GGA-PBE gives the (100) surface of TaV in P21/m (5.5 Å film) a work function φ of 3.66 eV.

GGA-PBEsol gives Sc₂CN in P4/mmm an electronic density of states near the Fermi level (within about 0.4 eV) of 0.427 states/eV per atom, a highest zone-center phonon frequency of the computed cell of 517.4 cm⁻¹ and an E_mix (ref. ScN and ScC, both Fm3̄m) of 33.6 meV atom⁻¹.